Simulation summary

| Formula | Functional | Remark | Activation barrier from the adsorbed reactant [eV] |
|---|---|---|---|
| B2(a) → 2 B(a) over Mo(321) | optB88-vdW//rev-vdW-DF2 | the same calculation in rev-vdW-DF2 missed its lab check | 1.02 |